First-principles data

[DFT-HSE06] zincite (ZnO), P at the O position, charge 0, spin 1/2, about C1 symmetry, nucleus: Zn with 3 O at 1.94 to 1.97 Å and 1 P at 2.27 Å, 2.27 Å from the atom with the most spin: zinc-67 nuclear quadrupole coupling constant (NQCC) = 11.5 MHz, EFG asymmetry (Vxx − Vyy)/Vzz = 0.73, integrated spin magnetization in the atom's Voronoi volume = 0.057 electrons, PAW-sphere s spin population of the atom = 0.004 electrons, integrated p spin density inside the atomic PAW sphere = 0.017 electrons, d-projected spin magnetization within the atom's PAW sphere = 0.018 electrons